Within rev-vdW-DF2, Sc2BiSbSe2 (P4mm) (remark: doubtful: it includes the strain energy of another functional's geometry) is found to have an enthalpy of mixing ΔH_mix from the P4/nmm end members ScSbSe and ScBiSe of 1.739 meV atom⁻¹.